- Mg<sub>2</sub>HgCdS<sub>4</sub> (space group #121), (102) surface plane, terminated by Mg<sub>2</sub>HgCdS<sub>4</sub> over Mg<sub>2</sub>HgCdS<sub>4</sub>, from the bulk band edges: DFT-r2SCAN conduction band minimum below the vacuum level 4.36 eV
- CsMoO<sub>2</sub>(NO<sub>3</sub>)<sub>3</sub> (space group #5), (10-1) surface plane, terminated by 2 O over O (out of ON), ON, N (out of ON) and O, from the bulk band edges: DFT-HSE06 conduction band minimum below the vacuum level 4.98 eV
- Ge<sub>4</sub>Te<sub>3</sub>Se (space group #13), (001) surface plane, terminated by 2 Ge over Te<sub>3</sub>Se, from the bulk band edges: r2SCAN+rVV10 conduction band minimum below the vacuum level 3.96 eV
- Ga<sub>3</sub>AlO<sub>6</sub> (space group #2), (001) surface plane, terminated by 2 O over GaAl, from the bulk band edges: DFT-r2SCAN conduction band minimum below the vacuum level 4.85 eV
- CdAs<sub>2</sub> (cadmium diarsenide) (space group #98), (100) surface plane, terminated by 2 As over As, from the bulk band edges: r2SCAN+rVV10 conduction band minimum below the vacuum level 4.75 eV
- Bi<sub>2</sub>AlSe<sub>2</sub>BrCl<sub>4</sub> (space group #2), (101) surface plane, terminated by half a plane of Br over Cl, from the bulk band edges: DFT-HSE06 conduction band minimum below the vacuum level 5.23 eV
- ZrOS (space group P213), (110) surface, ending in S over ZrOS, from the bulk band edges: DFT-r2SCAN conduction band minimum below the vacuum level 3.80 eV
- Pb<sub>9</sub>O<sub>4</sub>Br<sub>10</sub> (space group #85), (110) surface plane, terminated by half a plane of Br over PbBr, from the bulk band edges: r2SCAN+rVV10 conduction band minimum below the vacuum level 3.61 eV
- weberite-type Pr<sub>3</sub>NbO<sub>7</sub>, (101) surface plane, terminated by half a plane of O over O and O, from the bulk band edges: DFT-r2SCAN (remark: 4f levels left out) conduction band minimum below the vacuum level 2.99 eV
- Mg<sub>2</sub>HgTe<sub>3</sub> (space group #9), (33-1) surface plane, terminated by Mg<sub>2</sub>HgTe<sub>3</sub> over Mg<sub>2</sub>HgTe<sub>3</sub>, from the bulk band edges: DFT-HSE06 conduction band minimum below the vacuum level 3.89 eV
- Ca2CoWO6 (space group P21/c), (001) surface, ending in 2 O over CoW, from the bulk band edges: DFT-HSE06 conduction band minimum below the vacuum level 2.99 eV
- Cu<sub>2</sub>Ga<sub>2</sub>TeS<sub>3</sub> (space group #5), (20-1) surface plane, terminated by S over Ga, from the bulk band edges: DFT-HSE06 conduction band minimum below the vacuum level 4.03 eV
- LuBiO<sub>3</sub> (space group #15), (11-1) surface plane, terminated by O over BiO<sub>2</sub>, from the bulk band edges: DFT-r2SCAN conduction band minimum below the vacuum level 3.33 eV
- hashemite (barium chromate(VI)), (001) surface plane, terminated by O over O and Ba, from the bulk band edges: DFT-HSE06 conduction band minimum below the vacuum level 3.99 eV
- WSeS (tungsten sulfide selenide) (space group #187), (0001) surface plane, terminated by S over W, from the bulk band edges: r2SCAN+rVV10 conduction band minimum below the vacuum level 4.36 eV
- Co<sub>3</sub>Sb<sub>4</sub>O<sub>6</sub>F<sub>6</sub> (space group #146), (02-21) surface plane, terminated by half a plane of O<sub>2</sub>F<sub>2</sub> over 2 Sb, from the bulk band edges: r2SCAN+U conduction band minimum below the vacuum level 3.38 eV
- brookite titania (space group #61), (021) surface plane, terminated by 2 O over Ti<sub>2</sub>O, from the bulk band edges: DFT-HSE06 conduction band minimum below the vacuum level 4.53 eV [experimental value: TiO2 (phase not stated): electron affinity = 4.1 eV]
- Cu<sub>2</sub>HgSiTe<sub>3</sub>Se (space group #8), (110) surface plane, terminated by half a plane of Hg over Te, Cu and Se, from the bulk band edges: DFT-HSE06 conduction band minimum below the vacuum level 4.09 eV
- Mg4Te3Se (space group P-4m2), (001) surface, ending in half a plane of Mg over Te, Mg, Te, Mg and Se, from the bulk band edges: DFT-HSE06 conduction band minimum below the vacuum level 3.03 eV
- Nd<sub>2</sub>(C<sub>2</sub>O<sub>4</sub>)<sub>3</sub>·6H<sub>2</sub>O (space group #2), (001) surface plane, terminated by H over CO, from the bulk band edges: r2SCAN+rVV10 (remark: 4f levels left out) conduction band minimum below the vacuum level 1.83 eV
- HgZnS<sub>2</sub> (space group #26), (100) surface plane, terminated by ZnS over HgS, from the bulk band edges: DFT-HSE06 conduction band minimum below the vacuum level 4.76 eV
- ilmenite-type magnesium metastannate, (01-12) surface plane, terminated by 2 O over MgSn, from the bulk band edges: DFT-r2SCAN conduction band minimum below the vacuum level 3.41 eV
- laurionite (lead hydroxide chloride), (100) surface plane, terminated by PbH over O, from the bulk band edges: DFT-r2SCAN conduction band minimum below the vacuum level 1.79 eV
- beta-silver gallate, (100) surface plane, terminated by O over Ga, AgO and AgGaO, from the bulk band edges: DFT-r2SCAN conduction band minimum below the vacuum level 5.57 eV